First-principles data

crystal; symmetry; case; method; result
SrMgIrO6; P312; neutral Sr interstitial, 27-atom cell; AM05; density of states N(E) averaged over approximately E_F ± 0.4 eV 0.637 states/eV per atom
As4Hf3Sr; P63/mmc, no. 194; scandium atom occupying a hafnium lattice site (site 2 of 2), on 1 of 18 sublattice sites; DFT-r2SCAN; density of states N(E) averaged over approximately E_F ± 0.4 eV 0.312 states/eV per atom
Cu6O8Sc; Fm-3m, no. 225; -; mBEEF; density of states N(E) averaged over approximately E_F ± 0.4 eV 0.426 states/eV per atom
Ba3BiSn8; P3m1, no. 156; lead atom occupying a tin lattice site (next to 6 Sn), 4.17% Pb substitution; DFT-HSE06; density of states N(E) averaged over approximately E_F ± 0.4 eV 0.375 states/eV per atom
A15 trichromium silicide; -; arsenic atom occupying a chromium lattice site, on 1 of 24 sublattice sites; vdW-DF-cx; density of states N(E) averaged over approximately E_F ± 0.4 eV 0.743 states/eV per atom
Zr2Pd9Ga; P4/mmm; Hf substituting for Zr, 1 in 4; DFT-PBEsol; density of states N(E) averaged over approximately E_F ± 0.4 eV 0.389 states/eV per atom
AlCa2Cu3Ge4; P-4m2, no. 115; neutral antisite germanium on the copper sublattice (8-fold site), 30-site supercell; r2SCAN+D3(BJ)+SOC; density of states N(E) averaged over approximately E_F ± 0.4 eV 0.221 states/eV per atom
Co5FeGa2; I4/mmm, no. 139; -; vdW-DF2; "density of states N(E) averaged over approximately E_F ± 0.4 eV 0.917 states/eV per atom; spin polarization near E_F -52.86 %; largest atomic spin magnetic moment 2.645 Bohr magnetons"